Simulation summary

ZrNbAs2 [P63mc] by r2SCAN+D3(BJ) -> heat of formation -0.95 eV/atom
cubic AgBiSn [F4̄3m] by RPA@r2SCAN -> heat of formation 0.12 eV/atom
Ta2WRu [Fm-3m] by r²SCAN -> unit-cell parameter a 6.379 angstrom, mass per unit volume 16.55 g/cc, mean distance to the closest neighbouring atom 2.762 angstrom
orthorhombic GaNi₄Y [Cmmm] by r²SCAN -> heat of formation -0.47 eV/atom